Calculations on the AlN(000-1)/ScZn12 interface with r2SCAN with HSE06 band edges (remark: this method failed its lab check) yield a φBn of 3.08 eV and a φBp of 2.53 eV.
With r2SCAN+rVV10, we obtain for Sm2O2S(01-11) with a LaRu2(100) overlayer a shortest interfacial contact distance of 2.02 Å and a dipole-induced potential shift at the interface of 0.69 eV.
With r2SCAN with HSE06 band edges, we obtain for Ba on 4H-SiC(000-1) (remark: this method failed its lab check) a φBn of 2.69 eV and a φBp of 0.45 eV.
Calculations on Ba2TiO4(010) with an YAg(110) overlayer with r2SCAN+rVV10 (remark: this method failed a lab check: work of separation) yield a work of separation of 0.91 J m-2.
With r2SCAN+rVV10, we obtain for LuNiSb(110) with a Cu6Sn5(001) overlayer (remark: this method failed a lab check: work of separation) a work of separation of 1.83 J m-2.
With r2SCAN+rVV10, we obtain for Zr(0001)/NaF(001) (rock salt structure) (remark: this method failed a lab check: a work of adhesion's change between two substrates) a work of separation of 0.48 J m-2, an effective work of adhesion min(W_sep, 2γ_metal) of 0.48 J m-2 and a contact angle of 139 deg.
Calculations on crystalline V3W on top of ZrO2, with 7 O/nm² at the interface with r2SCAN with HSE06 band edges (remark: a learned potential made the glass; doubtful) yield a φBp of 3.948 eV.
Calculations on La5Si3 on Si(001), with segregated Pd with r2SCAN with HSE06 band edges (remark: this method failed its lab check) yield a φBn of 0.41 eV and a φBp of 0.71 eV.
With r2SCAN with HSE06 band edges, we obtain for AuGa2 on Ga2AsSb(001) (remark: this method failed a lab check: a barrier's change between two contacts on one III–V crystal; this method failed a lab check: a barrier's change between two nitrides or other such compounds on Si or Ge) a φBn of 0.27 eV and a φBp of 0.14 eV.
Calculations on CuW on amorphous Al2O3 with DFT-r2SCAN (remark: a learned potential made the glass; this method failed a lab check: effective work function on HfO₂) yield an effective work function (EWF) of 4.012 eV.
Calculations on La3Cd on top of HfO2 with DFT-r2SCAN (remark: a learned potential made the glass; this method failed a lab check: effective work function on HfO₂) yield an effective work function (EWF) of 3.254 eV.
Calculations on Na(110)/HfO2(−111) (baddeleyite structure) with r2SCAN+rVV10 with HSE06 band edges yield a φBn of 0.77 eV.
With r2SCAN+rVV10 with HSE06 band edges, we obtain for BeSe(110) on SrWO4(001) a valence-band edge of BeSe above that of SrWO4 of 3.45 eV and a conduction-band edge of BeSe above that of SrWO4 of 0.83 eV.
Calculations on the AlGaN2(10-10)/HfN interface with r2SCAN with HSE06 band edges (remark: this method failed its lab check) yield a φBn of 1.11 eV and a φBp of 3.08 eV.
With HSE06+SOC, we obtain for the junction between In0.0625Al0.25Ga0.6875As and In0.25Ga0.75As0.3125P0.6875, pseudomorphic on GaAs(001) a conduction-band edge of In0.25Ga0.75As0.3125P0.6875 above that of In0.0625Al0.25Ga0.6875As of 0.009 eV, a valence-band edge of In0.0625Al0.25Ga0.6875As above that of In0.25Ga0.75As0.3125P0.6875 of 0.151 eV, a theoretical band gap of In0.0625Al0.25Ga0.6875As of 1.548 eV and a theoretical band gap of In0.25Ga0.75As0.3125P0.6875 of 1.708 eV.
With a dielectric-dependent hybrid+SOC, we obtain for KTaO3/BiAl0.25Sc0.75O3 on BiAl0.25Sc0.75O3(001) a valence-band edge of KTaO3 above that of BiAl0.25Sc0.75O3 of -0.956 eV, a theoretical band gap of KTaO3 of 3.793 eV and a theoretical band gap of BiAl0.25Sc0.75O3 of 3.303 eV.